DFT results

Task: estimate the r2SCAN+rVV10//rev-vdW-DF2 result for Ru(CH3NC(CH2)NCH3)(Me-amd) adsorbed on Ru(10-11) (Me-amd: N,N'-dimethylacetamidinate) (remark: the same calculation in rev-vdW-DF2 missed its lab check).
Answer: formation energy referenced to solid Ru and gas-phase CH$_4$, NH$_3$ and H$_2$ 6.06 eV

Q: What does HISS give for fluorine interstitial in melt-quenched amorphous InGaZnO$_4$ (270 K/ps) (site of a twofold-coordinated fluoride anion at charge -1, F–In distances of 2.12 and 2.21 Å, Fermi energy at the conduction band edge, with respect to ½F$_2$) (remark: a learned potential made the glass; not checked against measurements; one site in one model)?
A: The formation energy in charge state -1 is -3.92 eV.